{"compound": "wurtzite AlN", "space_group": "P63mc", "system": "Pd on Al's site, net spin 1 μB at charge +2 and 2 μB at charge +1", "method": "r2SCAN", "remark": "one charge would lose its carrier to a band; such barriers missed their lab check, and real ones can be far lower", "E_b,p (classical, CC diagram, q = +1 before capture) [eV]": 0.18, "Marcus activation energy for hole capture by the defect in charge state +1 [eV]": 0.18}
{"compound": "bixbyite In2O3", "space_group": "Ia-3", "system": "N on O's site next to a vacancy of O, net spin 1 μB at charge +2 and 0 μB at charge +1, in a metastable form at charge +2", "method": "HSE06", "remark": "one charge is never the lowest (negative U); such barriers missed their lab check, and real ones can be far lower", "classical electron trapping barrier from configuration-coordinate potential energy curves, defect charge +2 before capture [eV]": 0.08, "Marcus barrier for conduction-band electron capture by the +2 charge state [eV]": 0.15}